orthorhombic YMoN$_{3}$ (Cmcm, #63) by optPBE-vdW → formation energy -1.09 eV per atom
orthorhombic In$_{4}$GaP$_{4}$As (Imm2, #44) by PBEsol → formation energy -0.22 eV per atom
triclinic Hf$_{2}$FeCo$_{3}$Ni$_{3}$ (P1, #1) by MACE-MPA-0 (machine-learned potential) → formation energy -0.31 eV per atom
orthorhombic Rb$_{3}$NbSe$_{3}$Te (Cmc2$_{1}$, #36) by PBEsol → formation energy -0.99 eV per atom
tetragonal Ti$_{2}$NiSi$_{2}$ (P4/mbm, #127) by r2SCAN → formation energy -0.77 eV per atom
monoclinic CaNi$_{2}$In$_{2}$ (C2/m, #12) by HSE06 (remark: doubtful: it includes the strain energy of another functional's geometry) → formation energy -0.27 eV per atom
monoclinic Mg$_{2}$ZnV$_{2}$O$_{8}$ (C2/m, #12) by r2SCAN → formation energy -2.59 eV per atom
rhombohedral Ba$_{2}$In$_{3}$GaO$_{8}$ (R$\bar{3}$m, #166) by r2SCAN+D4 (remark: doubtful: it includes the strain energy of another functional's geometry) → formation energy -2.18 eV per atom
orthorhombic Pb$_{3}$ZnSSe$_{3}$ (Amm2, #38) by PBEsol → formation energy -0.47 eV per atom
monoclinic In$_{4}$TeSe$_{2}$S (Pm, #6) by r2SCAN (remark: doubtful: it includes the strain energy of another functional's geometry) → formation energy -0.63 eV per atom
orthorhombic Ti$_{6}$V$_{6}$Mn$_{2}$Cu (Fmmm, #69) by r2SCAN+rVV10 (remark: doubtful: it includes the strain energy of another functional's geometry) → formation energy -0.03 eV per atom
monoclinic Ag$_{2}$Ga$_{4}$As$_{2}$SeS$_{3}$ (C2, #5) by PBEsol → formation energy -0.40 eV per atom
tetragonal PdAu$_{4}$Ag$_{3}$ (I4/mmm, #139) by PET-OMat-S (machine-learned potential) → formation energy -0.10 eV per atom
orthorhombic Au$_{4}$Si (C222$_{1}$, #20) by r2SCAN → formation energy -0.02 eV per atom
monoclinic Ag$_{2}$In$_{2}$STe$_{3}$ (C2, #5) by PBEsol → formation energy -0.26 eV per atom
trigonal MgYNi$_{2}$Si$_{2}$ (P$\bar{3}$m1, #164) by MACE-MPA-0 (machine-learned potential) → formation energy -0.65 eV per atom